With HSE06, we obtain for substitutional Hf on an In site with added H near the amorphous HfO2/amorphous In2O3 interface (3.0 Å into the a-In2O3 from interface 1) (remark: one site in one model; includes a wider rearrangement of the stack; not checked against measurements) a binding energy (positive if bound) relative to interstitial H 4.9 Å into the amorphous In2O3, Fermi level at the VBM of amorphous In2O3 of 0.04 eV and an Eb(H) referenced to H interstitial 4.9 Å inside a-In2O3, bound > 0, EF = midgap of a-In2O3 of 0.04 eV.